Calculated properties

r²SCAN predicts that WVO4 (space group Pmn21) has a magnetic moment per atom of 0.36 μB/atom.

r²SCAN+rVV10 predicts that the (100) facet of CoPt3Ni2 (space group C2/m) (d_slab = 12.9 Å) has a magnetic moment per atom of 0.84 μB/atom.

r²SCAN predicts that the (10-10) facet of Ir5Co (space group P-62m) (d_slab = 12.1 Å) (remark: not the ground state) has a magnetic moment per atom of 0.43 μB/atom.

GGA-PBEsol gives HfCrAl4 (space group Pmma) a magnetic moment per atom of 0.17 μB/atom.

GGA-PBEsol predicts that KNiCl3 (potassium nickel trichloride) (space group C2/m) has a magnetic moment per atom of 0.40 μB/atom.

r²SCAN gives MnAg8Cu2 (space group C2/m) a magnetic moment per atom of 0.40 μB/atom.

HSE predicts that RhCo3Ni2 (space group P3m1) has a magnetic moment per atom of 1.33 μB/atom.

HSE03 predicts that CoCrS2Br2 (space group P21/m) has a magnetic moment per atom of 0.50 μB/atom.

optPBE-vdW gives RuTlF6 (space group R-3m) a magnetic moment per atom of 0.38 μB/atom.

r²SCAN predicts that the (11-20) facet of Fe2PtNi (space group R-3m) (d_slab = 5.2 Å) has a magnetic moment per atom of 1.86 μB/atom.

r²SCAN gives the (100) facet of Fe2Zr2CSi2 (space group C2/m) (d_slab = 7.9 Å) (remark: doubtful) a magnetic moment per atom of 0.18 μB/atom.

LDA predicts that Mn2SeSO8 (space group Amm2) has a magnetic moment per atom of 0.83 μB/atom.

optPBE-vdW predicts that the (110) facet of Fr2NaFeCl6 (space group Fm-3m) (d_slab = 14.6 Å) has a magnetic moment per atom of 0.50 μB/atom.

r²SCAN+rVV10 gives Rb2CrCl4 (rubidium tetrachlorochromate(II)) (space group I4/mmm) a magnetic moment per atom of 0.57 μB/atom.

HSE predicts that a film, in (10-10) orientation, of CoPt2O6 (~13 Å thick, indexed on the ordered crystal's axes, outermost O replaced by Se) has a magnetic moment per atom of 0.40 μB/atom.

GGA-PBEsol gives the (010) facet of Fe2Pt2PdNi (space group Cm) (d_slab = 5.7 Å) a magnetic moment per atom of 1.40 μB/atom.